{"compound": "Ti2Ni2Al", "space_group": "P4/mbm", "method": "vdW-DF-cx", "DOS within ~0.2 eV of EF [states/eV per atom]": 0.641}
{"compound": "In3Ga3As2Sb4", "space_group": "P3m1, no. 156", "system": "neutral Ga vacancy defect (site 3 of 3), 36-atom supercell, elemental reference states", "method": "DFT-PBEsol", "remark": "doubtful", "ΔEf [eV]": 2.02}
{"compound": "Ba2Ag3In4Ga", "space_group": "P-4m2, no. 115", "system": "neutral Ba vacancy defect, 30-atom simulation cell", "method": "hybrid DFT (HSE06)", "DOS within ~0.4 eV of EF [states/eV per atom]": 0.460}
{"compound": "Sc3TeSe", "space_group": "P21/m, no. 11", "system": "(010) face, 5.8 Å thick", "method": "SevenNet-0 (machine-learned potential)", "remark": "doubtful: the cell's symmetry or starting geometry may have kept it from a lower structure", "surface energy per unit area [J/m²]": 0.76}
{"compound": "Hf6PdSb", "space_group": "Pm-3, no. 200", "method": "PBEsol+DMFT", "largest long-lived d-shell local moment in the paramagnetic state [Bohr magnetons]": 0.000, "maximum equal-time d-shell moment [Bohr magnetons]": 0.858, "m*/m_band": 1.001}
{"compound": "Zr3InB", "space_group": "Pm-3m, no. 221", "system": "neutral B vacancy defect, 35-atom simulation cell", "method": "BEEF-vdW", "DOS within ~0.4 eV of EF [states/eV per atom]": 0.731}
{"compound": "Lu2BiO2", "system": "(101) film, about 7 Å thick (on the ordered crystal's own axes)", "method": "DFT-PBEsol", "unit cell dimension a [Å]": 3.766, "b-axis lattice constant [Å]": 13.64, "mean nearest-neighbour (NN) spacing [Å]": 2.322, "out-of-plane distance between the outermost atoms [Å]": 5.766}
{"compound": "MnIn2SnO6", "space_group": "R-3, no. 148", "system": "neutral Sn-on-In antisite defect, 30-atom simulation cell", "method": "hybrid DFT (HSE06)", "remark": "not the ground state", "DOS within ~0.4 eV of EF [states/eV per atom]": 0.038, "spin polarization P close to the Fermi level [%]": -4.66, "total spin magnetic moment of the cell [Bohr magnetons]": 14.98, "highest spin magnetic moment among all atomic sites [Bohr magnetons]": 4.449}
{"compound": "KPbP", "space_group": "P63mc, no. 186", "system": "(11-20) face, 4.1 Å thick", "method": "HISS", "ionisation energy [eV]": 3.56}
{"compound": "LaNiAl", "space_group": "P21/c, no. 14", "system": "Si on the Al site, 1 out of 8", "method": "hybrid DFT (HSE06)", "remark": "doubtful: it includes the strain energy of another functional's geometry", "ΔE_sub [eV]": -0.57}
{"compound": "Ca2Mg3La", "space_group": "P4/mmm, no. 123", "system": "neutral Mg-on-La antisite defect, 72-atom supercell, elemental reference states", "method": "MS-B86bl", "remark": "doubtful: it includes the strain energy of another functional's geometry", "ΔEf [eV]": 0.27}
{"compound": "Ba2FeBiO6", "space_group": "Fm-3m, no. 225", "method": "r2SCAN+rVV10", "remark": "not the ground state", "magnetic moment per atom [μB/atom]": 0.30}
{"compound": "ordered PbS0.25Se0.75", "space_group": "P-1, no. 2", "system": "Te on the S site, 1 out of 4", "method": "DFT-PBEsol", "ΔE_sub [eV]": 0.53}
{"compound": "ordered Hf1.5Zr2.5InBi", "space_group": "Imm2, no. 44", "method": "DFT (r2SCAN)", "mean separation ⟨d⟩ between zirconium and its 14 closest neighbors [Å]": 3.306}
{"compound": "Zr3Ti3Sn2Pb", "space_group": "P-62m, no. 189", "method": "hybrid DFT (HSE06)", "DOS within ~0.4 eV of EF [states/eV per atom]": 0.479}
{"compound": "N5S5Cl", "space_group": "C2/c", "system": "I substituting for Cl, 1 in 4", "method": "SCAN+rVV10", "remark": "doubtful: it includes the strain energy of another functional's geometry", "ΔE_sub [eV]": 0.69}